Calculated properties

We ran RPBE on r²SCAN geometries on Li_Cu substitutional defect in amorphous Cu50Zr50 (averaged over the different sites) (remark: not checked against measurements; a learned potential made the glass; only 1 site gave a value; sites were chosen for an easy hop of the host's atom) and found that its impurity–vacancy binding energy with a neighboring V_Cu (positive values mean attraction) is 0.08 eV.